HfVO4 [P21], spins ferromagnetic | GGA-PBEsol | net moment 0.17 μB per atom